Calculated properties

HSE06 on r2SCAN geometries predicts that a Zn atom (neighbours O at 1.96, 1.97, 1.99 and 2.06 Å; nearest metal Zn at 3.03 Å; 4.07 Å from the defect) at an O vacancy (charge +1; the missing O was bonded to 1 In, 1 Ga and 1 Zn; nearest metals In at 1.9 Å, Zn at 2.2 Å, Ga at 2.8 Å, Zn at 3.1 Å and Zn at 3.3 Å) in amorphous In-Ga-Zn oxide (In:Ga:Zn = 1:1:4) (remark: a learned potential made the glass; it may ionize in a larger cell; this form is never the stable one in HSE06) has a local s spin magnetization inside the PAW sphere of 0.005 electrons, a p-projected spin density integrated over the atomic PAW sphere of 0.003 electrons and a local d spin magnetization in the PAW sphere of 0.000 electrons.
HSE06 on r2SCAN geometries gives a Zn atom (neighbours O at 1.91, 1.95, 2.01 and 2.12 Å; nearest metal Ga at 3.06 Å; 6.27 Å from the defect) at an O vacancy (charge +1; the missing O was bonded to 2 Ga and 1 Zn; nearest metals Ga at 1.1 Å, Zn at 2.1 Å, Ga at 2.8 Å, Ga at 3.0 Å and Ga at 3.2 Å) in amorphous InGaZnO4 (remark: a learned potential made the glass; this form is never the stable one in HSE06) a local s spin magnetization inside the PAW sphere of 0.002 electrons, a p-projected spin density integrated over the atomic PAW sphere of 0.001 electrons and a local d spin magnetization in the PAW sphere of 0.001 electrons.
HSE06 on r2SCAN geometries predicts that an O atom (neighbours Ga at 1.82 Å (which has 3 O), Zn at 1.93 Å (4 O), Zn at 1.93 Å (4 O); 2.76 Å from the defect) at an O vacancy (charge +1; the missing O was bonded to 1 In, 1 Ga and 1 Zn; nearest metals Ga at 1.7 Å, In at 2.3 Å, Zn at 2.4 Å, In at 2.9 Å and Zn at 3.2 Å) in a-In–Ga–Zn–O with cation ratio In:Ga:Zn = 4:2:3 (remark: a learned potential made the glass; it may ionize in a larger cell; this form is never the stable one in HSE06) has a local s spin magnetization inside the PAW sphere of 0.008 electrons and a p-projected spin density integrated over the atomic PAW sphere of 0.044 electrons.
r2SCAN gives an O atom (neighbours Ga at 1.86 Å (which has 4 O), In at 2.10 Å (5 O), In at 2.20 Å (6 O); 2.3 Å from the defect) at interstitial H (charge 0; as H on metal; nearest metals In at 2.2 Å, In at 2.6 Å, Ga at 2.6 Å, In at 2.7 Å and In at 3.0 Å) in a-In–Ga–Zn–O with cation ratio In:Ga:Zn = 4:1:1 (remark: a learned potential made the glass; the structure isn't a minimum in HSE06; this form is never the stable one in HSE06) a local s spin magnetization inside the PAW sphere of 0.003 electrons and a p-projected spin density integrated over the atomic PAW sphere of 0.060 electrons.